Simulation summary

Formula  Space group  Case  Functional  Remark  Result
orthorhombic IrRh2NiAl4  Amm2  -  GGA-PBEsol  -  volume per atom 12.9 Å³ per atom
CoAuCu4Sn6  P-3m1  -  GGA-PBEsol  -  density of states within about 0.4 eV of the Fermi energy 0.428 states/eV per atom; G_VRH 41.71 GPa; VRH-averaged elastic modulus E 109.9 GPa; stiffness matrix element C11 141.2 GPa; stiffness matrix element C12 84.49 GPa; stiffness matrix element C13 72.93 GPa
orthorhombic Zr3Ni4Si4  Immm  -  r²SCAN  -  volume per atom 14.2 Å³ per atom
L21 MnCo2Si  -  Cr substituting for Co, on 1 of 16 sublattice sites  PBEsol+DMFT  -  largest long-lived d-shell local moment in the paramagnetic state 3.317 Bohr magnetons; largest equal-time local magnetic moment of any d shell 3.514 Bohr magnetons
Zr6C3N2  C2/m  (110) surface, 14.1 Å film  LDA  -  work function Φ 3.14 eV
tetragonal Y3Au2Ga (110)  P4/mmm  film thickness 10.0 Å  GGA-PBEsol  -  theoretical E_gap 0.00 eV
monoclinic CaAl2O4  P21/m  P substituting for O (site 2 of 4), x_P = 12.5%  r²SCAN  doubtful  total magnetic moment per cell 0.200 Bohr magnetons; largest atomic spin magnetic moment 0.099 Bohr magnetons
monoclinic RbCo3O6 (010)  C2/m  film thickness 16.8 Å  GGA-PBEsol  -  theoretical E_gap 0.00 eV